DFT results

With r2SCAN+rVV10, we obtain for Cs₃TlMg₂I₈ (P-3m1) a number of electrons in occupied 5p states per Cs atom of 6.0, a cesium 5p band centre (filled states only, valence band top at zero) of -7.59 eV, a number of electrons in occupied 6s states per Tl atom of 2.0, a thallium 6s band centre (filled states only, valence band top at zero) of -3.64 eV, a number of electrons in occupied 6p states per Tl atom of 1.0 and a number of electrons in occupied 5p states per I atom of 5.6.

Calculations on C₄H₉ClO₂S (P2₁/c) with r2SCAN+rVV10 yield a rate of change of the band gap with pressure of -52.1 meV/GPa, a calculated change in band gap per unit volumetric strain of 0.65 eV, a calculated slope of the minimum direct gap vs. ln(V/V0) of 0.63 eV and a modulus of hydrostatic compression of 12.4 GPa.

Calculations on TiCrAlC (P63mc) with r2SCAN meta-GGA yield an incompressibility of 137 GPa.

With r2SCAN meta-GGA, we obtain for Ba₂SrCaAg (P4/mmm) a maximum ρλ over the transport axes of 41.8 ×10⁻¹⁶ Ω m².

Calculations on Pb₂ZnNpO₆ (P2₁/c) with r2SCAN+U yield a number of electrons in occupied 6d states per Np atom of 1.7, a neptunium 6d band centre (filled states only, valence band top at zero) of -4.31 eV, a number of electrons in occupied 5f states per Np atom of 3.6, a neptunium 5f band centre (filled states only, valence band top at zero) of -1.83 eV, a number of electrons in occupied 2p states per O atom of 4.8 and an oxygen 2p band centre (filled states only, valence band top at zero) of -2.60 eV.

With r2SCAN+rVV10, we obtain for C₁₆H₁₄FeN₆S₄ (P-1) a ΔHf of -0.01 eV per atom.

With r2SCAN+U+rVV10 shifted to the HSE06 gap, we obtain for Tl₂MnFeCl₆ (C2/m) a direct absorption onset at α = 1 μm⁻¹ of 4.43 eV, a calculated absorption onset relative to the band gap of 0.96 eV, a direct absorption onset at α = 10 μm⁻¹ of 4.74 eV, a direct-transition absorption coefficient α(589 nm) of 0.00 per μm and a photovoltaic efficiency limit of a 0.5 μm film from direct optical transitions of 0.0 %.

Calculations on half-Heusler YAuSn with r2SCAN meta-GGA yield a number of electrons in occupied 5p states per Sn atom of 3.2 and a tin 5p band centre (filled states only, valence band top at zero) of -2.63 eV.

With r2SCAN meta-GGA, we obtain for niobium(V) oxide (P1) a C24 of -0.8 GPa, a C25 of 0.1 GPa, a C26 of 0.0 GPa, a C34 of -8.0 GPa, a C35 of -0.4 GPa and a C36 of 0.1 GPa.

Calculations on the 99Ru Mössbauer parameters of C₁₀H₁₄Br₂Ru (P-1) with r2SCAN+rVV10 yield a Ru isomer shift relative to Ru metal of -0.69 mm/s, a Mössbauer quadrupole coupling of ruthenium of 0.72 mm/s, a Vzz at the Ru nucleus of 9.31 ×10²¹ V/m² and a ηQ(Ru) of 0.63.

With r2SCAN meta-GGA, we obtain for MgZnS₂ (Pmc2₁) an incompressibility of 68 GPa.

Calculations on La₂NiPdSi₄ (Amm2) with r2SCAN meta-GGA yield a number of electrons in occupied 5d states per La atom of 2.3, an occupied La 5d band center relative to the Fermi level of -2.68 eV, a number of electrons in occupied 4f states per La atom of 0.2, an occupied La 4f band center relative to the Fermi level of -1.89 eV, a number of electrons in occupied 3d states per Ni atom of 8.8 and an occupied Ni 3d band center relative to the Fermi level of -2.35 eV.